Simulation summary

r2SCAN+rVV10 predicts that hafnium carbodiimide [C2/c, No. 15] (gap: HSE06, wavelength: 589, thickness: 500) has a calculated Kane energy of the transition across the least direct gap of 1.70 eV. r2SCAN, of the electrons alone, at long wavelengths gives LiCaSb [Pnma] a birefringence of 0.042 and a refractive index of 3.011. r2SCAN+D4 gives antimony(III) fluoride [Ama2, No. 40] a formation energy of -2.50 eV per atom. Measurements on it find a formation enthalpy of -217.2 kcal/mol (298 K). r²SCAN predicts that K2LiNbO4 [C2/m, No. 12] has a formation energy of -2.46 eV per atom. rev-vdW-DF2 gives NbSiSb [P4/nmm, No. 129] a density of 7.33 g/cm³, an energy above competing phases of -20 meV/atom and a states at Fermi level of 0.18 per eV per atom. r²SCAN gives ScAl3O3N2 [P63/mmc] a volume of 10.4 Å³ per atom. r2SCAN+U gives Li3CrF6 [R3, No. 146] a formation energy of -3.15 eV per atom. HSE06 predicts that K6BaP8O20 [P-1, No. 2] has a calculated least direct gap of 6.59 eV. r²SCAN predicts that lanthanum sulfide bromide [P2_1/c, No. 14] has an electronic permittivity by r2SCAN of 4.83. HSE06 gives cubic rubidium tetrahydroborate [F-43m, No. 216] a calculated band gap of 7.34 eV. PBEsol predicts that AgSe2 [Pa-3, No. 205] has a coherence length without defects of 161 nm, a product of λ and the phonons' mean square energy of 103 meV², a spread of the superconducting gap over the Fermi surface of 25 %, a London penetration depth without defects of 64 nm and a logarithmic mean energy of the phonons that couple of 9.4 meV. r2SCAN+rVV10 predicts that NaSnAs [P6_3mc, No. 186] has a volume of 26.8 Å³ per atom. isotropic Eliashberg theory in PBEsol predicts that Sr4SnSi3 [Pmm2, No. 25] has a superconducting temperature by isotropic Eliashberg theory of 0.0 K. PBE predicts that ThRuP [P63/mmc] has a density of 10.22 g/cm³, an energy above competing phases of 35 meV/atom, a cohesive energy of 6.55 eV/atom and a states at Fermi level of 1.11 per eV per atom. r²SCAN gives PbCdF6 [R-3, No. 148] a volume of 15.6 Å³ per atom. r²SCAN gives TiRu3B [Pm-3m, No. 221] a volume of 13.1 Å³ per atom. r2SCAN+rVV10 gives Ag3TeI [Pmm2, No. 25] a density of 6.58 g/cm³, an energy above competing phases of 108 meV/atom and a cohesive energy of 2.74 eV/atom. r²SCAN predicts that orthorhombic silver(I) thiocyanate [Pnnm, No. 58] has a formation energy of 0.22 eV per atom. Experimentally, AgSCN (thiocyanate, C2/c) has a formation enthalpy of 21 kcal/mol (298 K). r²SCAN gives Pb2BeO3 [R32] a magnetic moment of 0.00 μB per atom. HSE06 gives PbSeO3 [P21/m] (remark: without LO-TO splitting) a highest zone-center phonon of 825 cm⁻¹. HSE06 gives Ge2BrCl7 [Pm, No. 6] a calculated least direct gap of 4.35 eV. r²SCAN gives orthorhombic perovskite yttrium cobaltite an electronic permittivity of 8.15, a lowest optical vibration at Γ of 122 cm⁻¹ and a highest vibration at Γ, with the longitudinal shift of 658 cm⁻¹. r²SCAN predicts that BaN [C2/m, No. 12] has a volume of 30.8 Å³ per atom. r2SCAN+rVV10 predicts that copper ditelluride [P-3m1, No. 164] has a density of 7.59 g/cm³, an energy above competing phases of 31 meV/atom, a cohesive energy of 3.06 eV/atom and a states at Fermi level of 0.50 per eV per atom. r2SCAN+rVV10 predicts that ThCuPO [P4/nmm] has a magnetic moment of 0.00 μB per atom. r²SCAN gives PaCoRuSi2 [I-4m2, No. 119] a magnetic moment of 0.00 μB per atom. r²SCAN gives Nb2AlB2 [P4/mbm] a density of 6.53 g/cm³, an energy above competing phases of 180 meV/atom, a cohesive energy of 6.32 eV/atom and a states at Fermi level of 0.67 per eV per atom. r2SCAN+rVV10 predicts that Li3InTe2I2 [R-3m] has an energy above competing phases of 44 meV/atom. r²SCAN predicts that 2H-LiNbSe2 [P63/mmc] has a density of 5.87 g/cm³ and a cohesive energy of 4.51 eV/atom. an independent-particle absorption spectrum (r2SCAN, shifted to HSE06's gap) predicts that hexagonal InGaO3 [P63/mmc] has a birefringence at 589 nm of 0.013, a refractive index at 589 nm of 1.98 and a calculated height of the onset of absorption above the band gap of 0.26 eV. r²SCAN gives WAl5 [P6_322, No. 182] a root-mean-square Fermi velocity of 7.89 10⁵ m/s. PBEsol, harmonic predicts that technetium trioxide [Pm-3m, No. 221] (at: M) has a lowest optical phonon at Γ (negative if imaginary) by PBEsol of 314 cm⁻¹, a highest phonon at Γ without the LO shift by PBEsol of 654 cm⁻¹, a lowest phonon among the waves that double the cell (negative if imaginary) by PBEsol of -26 cm⁻¹, a most imaginary phonon (negative, or 0 if there is none) by PBEsol of -26 cm⁻¹, a top of the phonon spectrum by PBEsol of 951 cm⁻¹ and a frequency of the octahedra's tilt (negative if imaginary) by PBEsol of 65 cm⁻¹.